* e + SiHFClBr → H + SiFClBr+ + 2e (dissociative ionization, gas phase): ωB97M-V//ωB97X-D3(BJ) (remark: not checked against measurements) 0 K thermochemical limit for the reaction 11.90 eV
* the gas-phase dissociative electron attachment e⁻ + AlFI2 → AlI2⁻ + F: CCSD(T)//ωB97X-D3(BJ) (remark: not checked against measurements) 0 K thermochemical limit for the reaction 3.86 eV
* gas-phase dissociative electron attachment e⁻ + BF3(SMe2) → BF3⁻ + Me2S: CCSD(T)//ωB97X-D3(BJ) (remark: not checked against measurements) 0 K thermochemical limit for the reaction 1.01 eV
* gas-phase DEA channel W(OH)₃ + e⁻ → W(OH)₂⁻ + OH: PBE0-D3(BJ)//ωB97X-D3(BJ) (remark: not checked against measurements; a ground state's spin is unsure) 0 K thermochemical limit for the reaction 3.92 eV
* the gas-phase dissociative ionization e⁻ + SiF2(NHMe) → SiF2 + NHMe⁺ (rearranged) + 2 e⁻: PBE0-D3(BJ)//ωB97X-D3(BJ) (remark: not checked against measurements) 0 K thermochemical limit for the reaction 8.46 eV
* the gas-phase dissociative ionization e⁻ + AsOF2 → AsF2 + O⁺ + 2 e⁻: B2GP-PLYP-D3(BJ)//ωB97X-D3(BJ) (remark: not checked against measurements) 0 K thermochemical limit for the reaction 16.83 eV
* ionizing electron–InO₂ collision yielding an InO cation made of loosely bound fragments, neutral O and 2 free electrons in the gas phase: ωB97M-V//ωB97X-D3(BJ) (remark: not checked against measurements) 0 K thermochemical limit for the reaction 11.15 eV
* gas-phase reaction e + SiCl₂(OH)₂ → SiCl(OH)₂ + Cl⁺ + 2e: ωB97M-V//ωB97X-D3(BJ) (remark: not checked against measurements) 0 K thermochemical limit for the reaction 17.99 eV